Simulation summary

Formula; Symmetry; Case; observed; Functional; Remark; Surface energy γ [J/m^2]
Pd4LaGe2 (001) surface; #136; 9.8 Å film; -; WC; doubtful: it includes the strain energy of another functional's geometry; 1.63
CaRh2GeP; I4mm; (100) surface, 8.0 Å film; -; rVV10; doubtful: it includes the strain energy of another functional's geometry; 1.37
BeHgS2; R3m; (11-20) surface, 7.5 Å film; -; HSE06; -; 0.08
ScZrZn2; P4/mmm; (110) surface, 4.6 Å film; -; HSEsol+SOC; doubtful: it includes the strain energy of another functional's geometry; 1.79
CaLa; P4/nmm; (110) surface, 10.5 Å film; -; WC; doubtful: it includes the strain energy of another functional's geometry; 0.82
RhBaO6I (11-20) surface; #149; 7.9 Å film; -; PBEsol; -; 0.92
BaAuZnGa2; I-4m2; (100) surface, 6.9 Å film; -; PET-OMat-S (machine-learned potential); -; 0.56
BaCuSn2; Cmcm; (001) surface, 9.2 Å film; -; PET-OMAD-S (machine-learned potential); -; 0.68
AgScSe2 (10-10) surface; #164; 16.7 Å film; -; MACE-MPA-0 (machine-learned potential); -; 0.47
LaO3 (001) surface; #63; 10.4 Å film; -; HISS; doubtful: it includes the strain energy of another functional's geometry; 0.63
ordered In0.75Ga0.25P0.25Sb0.75 (11-20) surface; #160; 4.4 Å film; -; HISS; doubtful: it includes the strain energy of another functional's geometry; 0.41
ordered W0.75Mo0.25 (100) surface; #129; 7.9 Å film; -; HSE06; doubtful: it includes the strain energy of another functional's geometry; 4.44
Hf10Ga6N; P-31m; (11-20) surface, 7.9 Å film; -; HSE06; doubtful: it includes the strain energy of another functional's geometry; 2.16
In2Sc4O (001) surface; #139; 7.5 Å film; -; HSE06; doubtful: it includes the strain energy of another functional's geometry; 0.80
Au (0001) surface; #166; 4.8 Å film; Au (Fm-3m): mean surface energy = 1.41 J/m² (near melting point); r2SCAN; -; 0.83
GaPdLa (10-10) surface; #189; 6.2 Å film; -; PBEsol; -; 1.22